Calculated properties

| Crystal | Space group | Functional | Remark | Energy relative to the composition-weighted average of Be5STe4 and Cd5STe4 in their Imm2 forms [meV atom⁻¹] |
|---|---|---|---|---|
| Be2Cd3STe4 | Imm2, no. 44 | PBEsol+D3(BJ) | doubtful: it includes the strain energy of another functional's geometry | 10.42 |
| BeCd4STe4 | Imm2, no. 44 | MACE-MPA-0 (machine-learned potential) | doubtful: the cell and its end members may not have kept one structure | 69.03 |